As1 Ga1, Ge at the As position, defects of charge -1 at 1 × 10²⁰ cm⁻³, no scattering by free electrons or holes
functional: HSE06 (partly with r2SCAN force constants) + T-matrix and Boltzmann transport
remark: the same calculation in r2SCAN missed its lab check on dopants that give free carriers; the change in the bonds probably reaches beyond the atoms calculated
⟨τph-def⁻¹⟩ at 0.5 THz (mass difference only): 1.1e-05 ns⁻¹
⟨τph-def⁻¹⟩ at 1 THz (mass difference only): 0.00021 ns⁻¹
⟨τph-def⁻¹⟩ at 1.5 THz (mass difference only): 0.0015 ns⁻¹
⟨τph-def⁻¹⟩ at 2 THz (mass difference only): 0.010 ns⁻¹
⟨τph-def⁻¹⟩ at 3 THz (mass difference only): 0.023 ns⁻¹
⟨τph-def⁻¹⟩ at 4 THz (mass difference only): 0.0073 ns⁻¹

non-polar orthorhombic (Pbcn) Hf0.5Zr0.5O2 with Mn on 3.12% of the cation sites and compensating vacancies on 1.56% of the O sites, stress-free, one quasi-random Zr16Hf15MnO63 cell
functional: r2SCAN+rVV10
remark: not checked against measurements
ΔE vs. Pca2_1: 102.9 meV per formula unit

fluorite-type CoSi2 in Fm-3m, Ag migration by the vacancy mechanism, path: the lowest for long-range travel, on Co's site, paired with a vacancy of Co
functional: PBEsol
remark: not checked against measurements
migration energy Em at ΔV/V0 = -1.5% (hydrostatic): 2.393 eV
migration energy Em at ΔV/V0 = +1.5% (hydrostatic): 2.231 eV
lowest migration barrier over all orientations under -2% biaxial strain in the (001) plane: 2.372 eV
lowest migration barrier over all orientations under +2% biaxial strain in the (001) plane: 2.300 eV
activation energy for migration in the most favorable orientation, uniaxially stressed along [100] to -1% strain: 2.340 eV
activation energy for migration in the most favorable orientation, uniaxially stressed along [100] to +1% strain: 2.279 eV

amorphous SiO2 bearing 4.1 OH groups per square nanometer, O atom (in a molecule with no bond to the surface; bonded to H and C; accepting an H bond from O, donating an H bond to O) of intact adsorbed iPrOH, 0.69 nm⁻² coverage
functional: PBEsol ΔSCF on r2SCAN+rVV10 geometries
remark: not checked against measurements; one small patch, and a learned potential made the glass; the surface is metastable, as it has a lower form
core-level O 1s binding-energy shift (relative to O bonded to H and C in gaseous iPrOH): -0.25 eV

two-atom system of uncharged K and Au in free space, lowest-lying electronic state obtained
functional: scalar-relativistic r2SCAN
highest occupied orbital eigenvalue εH at 0.3 Å: -4.56 eV
highest occupied orbital eigenvalue εH at 0.35 Å: -4.22 eV
highest occupied orbital eigenvalue εH at 0.4 Å: -3.89 eV
highest occupied orbital eigenvalue εH at 0.45 Å: -2.72 eV
highest occupied orbital eigenvalue εH at 0.5 Å: -2.23 eV
highest occupied orbital eigenvalue εH at 0.6 Å: -2.82 eV

*CH2C(O)CHCHCHCH + *O → *CH2C(O)CHCCHCH + *OH on Rh(111)
functional: harmonic transition-state theory on optB88-vdW//rev-vdW-DF2
remark: the same calculation in rev-vdW-DF2 missed its lab check on barriers
log10 of the forward reaction rate per site in s⁻¹ at unit coverages and 200 °C: -1.7
log10 of the forward reaction rate per site in s⁻¹ at unit coverages and 300 °C: 1.0
log10 of the forward reaction rate per site in s⁻¹ at unit coverages and 400 °C: 2.9
log10 of the reverse rate constant in s⁻¹ at 300 °C, per site at unit coverages: 2.7

the gas-phase ligand exchange HfF4 + Al(C2H5)3 → Hf(C2H5)F3 + Al(C2H5)2F
functional: ωB97M-V//ωB97X-D3(BJ)
ratio of the Eckart tunneling-corrected to the uncorrected rate constant for the highest TS at 100 °C: 1
ratio of the Eckart tunneling-corrected to the uncorrected rate constant for the highest TS at 200 °C: 1
ratio of the Eckart tunneling-corrected to the uncorrected rate constant for the highest TS at 300 °C: 1
ratio of the Eckart tunneling-corrected to the uncorrected rate constant for the highest TS at 400 °C: 1

amorphous phase of In-Ga-Zn-O with 1:3:2 cation stoichiometry, Ga atom (bonded to 4 O; 3.49 Å from the defect) at an O vacancy holding two H (charge +2; as one H on metal and a hydroxyl; the missing O was bonded to 1 In, 1 Ga and 2 Zn; nearest metals Ga at 1.7 Å, Zn at 2.1 Å, Zn at 2.3 Å, In at 2.8 Å and Ga at 3.5 Å)
functional: r2SCAN
remark: such values missed their lab check; a learned potential made the glass; the sign means little, as η is near 1
⁷¹Ga quadrupolar coupling constant C_Q: -13.4 MHz
ηQ: 0.99

polar orthorhombic (Pca21) HfO2 with Sr on 3.12% of the cation sites and compensating vacancies on 1.56% of the O sites, (111) film at +1% biaxial strain, one quasi-random Hf31SrO63 cell, uniform polarization reversal through the tetragonal structure
functional: r2SCAN+rVV10
remark: this method missed its lab check; the tetragonal structure is distorted; real films switch at far lower fields
Ec,int from the path's maximum slope, forward direction: 16.3 MV/cm
backward intrinsic coercive field (maximum-slope estimate from the switching path): 8.5 MV/cm

CCCHCO/Cu(111)
functional: rev-vdW-DF2
net atoms-in-molecules (AIM) charge of the adsorbate: -1.14 e
work function shift on adsorption at 1 adsorbate per 0.9 nm²: 0.04 eV
highest harmonic vibrational frequency of the adsorbate: 3032 1/cm

orthorhombic Pca2_1 ZrO2 with Al and Sc on 3.12% and 3.12% of the cation sites and compensating V_O on 1.56% of the O sites, fully relaxed (zero stress), one Zr30AlScO63 SQS realization, single ferroelectric domain, Voigt axes 1 ∥ long lattice vector and 3 ∥ P counted from fluorite
functional: HSE06
remark: not checked against measurements
stiffness matrix element C11: 320 GPa
stiffness matrix element C22: 389 GPa
stiffness matrix element C33: 394 GPa
stiffness matrix element C23: 128 GPa
stiffness matrix element C13: 94 GPa
stiffness matrix element C12: 123 GPa

Mn at the coincidence interface of Ru(0001) with Ti-terminated TiN(111), one solute atom per 1.01 nm², matched at 16:13 surface cells, rotated by 13.9°, TiN strained by 0.3% and 0.3%
functional: RPBE
remark: the same calculation in r2SCAN missed its lab check; an idealized interface, with no sites tried inside the TiN; the conductor would break within itself first
solute-induced change in the work of separation per solute atom in the Rice-Wang model, solute on the Ru side after fracture (negative = embrittling): -0.27 eV